First-principles data

| crystal | case | method | remark | result |
|---|---|---|---|---|
| bare monoclinic HfO2(001) | surface Hf atom (bonded to 4 O, and to N of the adsorbate; 1.0 Å below the adsorbate-free surface's top heavy atom) beside reacted SiH(NMe2)3 (split into C4H13N2Si (on Hf and O) and C2H6N (on Hf)), coverage 0.95 per nm² | r2SCAN ΔSCF on r2SCAN+rVV10 geometries | its lab check passed, but had no case like this; the surface is metastable, as it has a lower form; its calibration, in a metal, may not carry over; other products may be lower; less sure for a transition metal in a compound | Hf 4f7/2 binding energy (referenced to the vacuum level of the adsorbate-free surface, calibrated to one measured line) 21.87 eV |
| protonolysis reaction ReCl5 + (CH3)2NNH2 → Re(CH3N(CH3)NH)Cl4 + HCl in the gas phase | - | ωB97M-V//ωB97X-D3(BJ) | this method missed its lab check on transition metals' reaction enthalpies; strong spin-orbit coupling is left out | enthalpy of reaction at 298 K -83.2 kJ/mol; Gibbs free energy change for the reaction at 100 °C and 1 bar -71.4 kJ/mol; Gibbs free energy change for the reaction at 200 °C and 1 bar -68.2 kJ/mol; Gibbs free energy change for the reaction at 300 °C and 1 bar -65.2 kJ/mol; Gibbs free energy change for the reaction at 400 °C and 1 bar -62.3 kJ/mol |
| gas-phase proton-transfer reaction SiHI(CH3)2 + HI → SiHI2CH3 + CH4 | - | ωB97X-D3(BJ) | - | Si–C interatomic distance for the bond that reacts in the first reactant 1.86 angstrom; Mayer bond index for the Si-C bond that reacts in the first reactant 1.14; atomic charge of Si in the first reactant from Hirshfeld population analysis 0.33 e; internuclear distance of the reacting H–I bond in the second reactant 1.61 angstrom; H-I Mayer BO (reacting bond, reactant 2) 0.99 |
| β-Si3N4(0001) with 6.0 NH2 and 6.0 NH per nm² | band of the Si-N stretch of NH2 bonded to Hf and Si (one mode per cell) at the reacting site after the step N-H* + Hf(NEtMe)4 → N-Hf(NEtMe)3* + HNEtMe, 1.5 nm² cell | DFT (PBEsol) | such values missed their lab check in r2SCAN+rVV10; the product may have lower forms | harm. freq. 778 cm-1 |
| H-terminated Si(100)-(2×1) (one H per dimer atom) | one impact of a neutral 50 eV Ar atom, polar angle 75° from the surface normal, flight line 1.61 Å from H 1.4 Å over the top and 0.75 Å from H 1.4 Å over the top, slab temperature 0 K, depth = distance below the highest host atom, negative if above | r2SCAN molecular dynamics | one trajectory, not a mean | depth z of the projectile 0.8 fs into the simulation -4.22 angstrom; depth z of the projectile 5 fs into the simulation -4.05 angstrom; depth z of the projectile 9.2 fs into the simulation -3.88 angstrom; depth z of the projectile 13.4 fs into the simulation -3.71 angstrom; depth z of the projectile 17.6 fs into the simulation -3.55 angstrom; depth z of the projectile 21.7 fs into the simulation -3.38 angstrom |
| the aqueous reaction H2O + Sn(OH)3(OSnF3) → SnF3(OH) + Sn(OH)4 | undissociated molecules at 1 mol/L in pure water, no explicit solvent | ωB97M-V/C-PCM//B3LYP-D4 | checked against only a few measurements | Gibbs free energy of reaction at 25 °C -7.6 kJ/mol |
| Be-doped polar orthorhombic HfO2 (Pca2₁) with Be on 3.12% of cation sites and charge-compensating vacancies on 1.56% of O sites | (001) film with εxx = εyy = -2% in the film plane, one Hf31BeO63 SQS supercell, homogeneous reversal, former spacer layers carrying the polarization afterwards and former polar layers acting as spacers | r2SCAN+rVV10 | this method missed its lab check; real films switch at far lower fields | intrinsic Ec from the steepest slope of the path (forward) 15.2 MV/cm; backward-switching intrinsic Ec, from the steepest gradient of the energy–polarization path 16.3 MV/cm |
| amorphous In-Ga oxide (In:Ga = 3:1) | O atom (bonded to 3 In at 2.12 to 2.19 Å), defect-free, quenched sample 5 | HSE06 on r2SCAN geometries | such values missed their lab check; a learned potential made the glass | ¹⁷O quadrupole coupling C_Q (eQV_zz/h) 3.19 MHz |